When MnPt7Sb2 (#139) is calculated with r²SCAN, the ħω_p is 4.17 eV, the root mean square (RMS) electron velocity on the Fermi surface is 5.07 ×10⁵ m/s, the λ × ρ_0 is 15.9 ×10⁻¹⁶ Ω m², the lowest plasma frequency ω_p is 3.95 eV, the ħω_p (max) is 4.28 eV and the electrical resistivity times electron mean free path (ρ·λ) for transport along the best axis is 15.4 ×10⁻¹⁶ Ω m². When Tb2O3 (#164) is calculated with r²SCAN, the average volume of terbium atoms by Bader partitioning is 13.9 Å3 and the average volume of oxygen atoms by Bader partitioning is 13.6 Å3. We ran r2SCAN+U+rVV10 on HgCoBr4 (#112) and found that its m*_DOS (electrons) is 0.19 m0, its conduction-band effective DOS at room temperature is 2.1e+18 per cm³, its splitting between the lowest CB and the next like-spin CB is 0.75 eV, its energy separation to the opposite-spin conduction band minimum is 0.10 eV, its hole mass is 1.6 m0 and its m_dh* is 1.1 m0. We ran r2SCAN+U shifted to the HSE06 gap on K2Cr(CO3)(PO4) (P21/m) and found that its absorption threshold for vertical transitions at α = 1 μm⁻¹ is 4.94 eV, its theoretical absorption onset energy minus bandgap is 0.21 eV, its absorption threshold for vertical transitions at α = 10 μm⁻¹ is 5.53 eV, its linear absorption coefficient (direct transitions, 589 nm) is 0.00 per μm and its theoretical maximum power conversion efficiency of a 0.5 μm thick solar cell from direct absorption is 0.0 %. When CaLaCuFeO6 (Pc) is calculated with r2SCAN+U, the resistivity × MFP, worst axis is 33.1 ×10⁻¹⁶ Ω m² and the spin polarization of the current is 100 %. When Ca2Ni2Ge (#43) is calculated with r²SCAN, the number of 3d electrons per nickel atom in filled states is 9.1, the mean energy of the filled nickel 3d states measured from the Fermi level is -1.81 eV, the number of 4s electrons per germanium atom in filled states is 1.6, the mean energy of the filled germanium 4s states measured from the Fermi level is -9.19 eV, the number of 4p electrons per germanium atom in filled states is 3.7 and the mean energy of the filled germanium 4p states measured from the Fermi level is -3.22 eV. We ran r²SCAN on Rb2TcH9 (#189) and found that its number of 4p electrons per rubidium atom in filled states is 6.0, its rubidium 4p band centre (filled states only, valence band top at zero) is -8.83 eV, its number of 4d electrons per technetium atom in filled states is 6.2, its technetium 4d band centre (filled states only, valence band top at zero) is -1.23 eV, its number of 1s electrons per hydrogen atom in filled states is 1.2 and its hydrogen 1s band centre (filled states only, valence band top at zero) is -1.15 eV. When C26H26Br2CuN6O2S2 (#2) is calculated with r2SCAN+rVV10, the average volume of nitrogen atoms by Bader partitioning is 12.6 Å3, the average volume of hydrogen atoms by Bader partitioning is 5.8 Å3, the average volume of copper atoms by Bader partitioning is 10.1 Å3, the average volume of carbon atoms by Bader partitioning is 9.8 Å3, the average volume of oxygen atoms by Bader partitioning is 15.1 Å3 and the average volume of sulfur atoms by Bader partitioning is 25.7 Å3. When Ni4Pt (#87) is calculated with r²SCAN (remark: metallic, and in good metals electrons carry most of the heat), the K/μ is 2.37, the longitudinal speed of sound is 5.33 km s⁻¹, the transverse speed of sound is 2.77 km s⁻¹, the mean sound speed is 3.10 km s⁻¹, the Debye characteristic temperature is 408 K and the minimum lattice thermal conductivity is 1.2 W m⁻¹ K⁻¹. We ran r²SCAN on Mo2P3 (#187) and found that its partial DOS of Mo 4d states at E_F per eV and Mo atom is 0.35 and its partial DOS of P 3p states at E_F per eV and P atom is 0.040. When Rh4Pt2In2B (#139) is calculated with r²SCAN, the theoretical band gap is 0.00 eV. When La2ScMg3 (#123) is calculated with r²SCAN, the V/N is 28.6 A^3/atom. We ran r²SCAN on Ba4SrAl5Ge (#187) and found that its shear modulus μ is 21.6 GPa, its modulus of elasticity in tension is 53.5 GPa, its Poisson's ratio ν is 0.24, its ρ is 4.16 g/cm3, its hydrostatic bulk modulus is 33.7 GPa and its A^U is 0.02. We ran r²SCAN on La2CdPdO6 (P21/c) and found that its theoretical minimum direct energy gap is 1.74 eV. We ran r2SCAN+U on K2Fe(CO3)(PO4) (#11) and found that its total magnetic moment per atom is 0.00 μB/atom. We ran r2SCAN+U on Pu7PBr12 (#148) and found that its heat of formation is -1.84 eV atom⁻¹. When Sr(OH)Cl·4H2O (#2) is calculated with r2SCAN+rVV10, the shear modulus μ is 13.4 GPa, the modulus of elasticity in tension is 35.6 GPa, the Poisson's ratio ν is 0.33, the ρ is 2.28 g/cm3, the hydrostatic bulk modulus is 34.2 GPa and the A^U is 2.2. When TiTaCr (#74) is calculated with r²SCAN, the interband imaginary permittivity ε″ at 0.5 eV is 80, the interband imaginary permittivity ε″ at 0.75 eV is 43, the interband imaginary permittivity ε″ at 1 eV is 37, the interband imaginary permittivity ε″ at 1.25 eV is 37, the interband imaginary permittivity ε″ at 1.5 eV is 41 and the interband imaginary permittivity ε″ at 2 eV is 29. We ran r²SCAN on LaRhSn (#62) and found that its average volume of lanthanum atoms by Bader partitioning is 22.2 Å3, its average volume of rhodium atoms by Bader partitioning is 23.8 Å3 and its average volume of tin atoms by Bader partitioning is 23.7 Å3. We ran r2SCAN+rVV10 on CsYTeSe (#160) and found that its average volume of cesium atoms by Bader partitioning is 38.6 Å3, its average volume of yttrium atoms by Bader partitioning is 16.1 Å3, its average volume of tellurium atoms by Bader partitioning is 46.4 Å3 and its average volume of selenium atoms by Bader partitioning is 40.4 Å3. We ran r²SCAN on Y4RuIr (#14) and found that its V/N is 26.3 A^3/atom. When NaBiF6 (#148) is calculated with r²SCAN, the average net Bader charge per Na atom is 0.92 e, the average net Bader charge per Bi atom is 3.04 e and the average net Bader charge per F atom is -0.66 e. When Au5In2Sb2 (#2) is calculated with r²SCAN, the unscreened Drude plasma energy is 6.62 eV, the smallest eigenvalue of the unscreened plasma frequency tensor is 6.04 eV, the lowest bulk plasmon energy is 10.03 eV, the plasmonic quality factor −ε_1/ε_2 at 633 nm is 1.5, the solar absorptivity of the opaque material is 19 % and the visible light transmission (VLT) through a 10 nm film is 19 %. When Ag4AuIn (#65) is calculated with r²SCAN, the reflectivity (450 nm) is 72 %, the reflectivity (550 nm) is 78 %, the reflectivity (633 nm) is 85 % and the reflectivity (650 nm) is 86 %.